DFT results

Calculations on Ag8SO3 [#216] with SevenNet-l3i5+D3(BJ) (machine-learned potential) (remark: doubtful: the cell and its end members may not have kept one structure) yield an energy of mixing from Ag2O and Ag2S in the Pn-3m structure of 57.05 meV/atom.